Computed values

orthorhombic ordered SrZr₀.₅Ti₀.₅O₃ (Pmm2) / vdW-DF-C09 / theoretical band gap: 2.55 eV
trigonal IrRuNiAl₃ (P3m1) / vdW-DF-cx / density of states within about 0.2 eV of the Fermi level: 0.410 states/eV per atom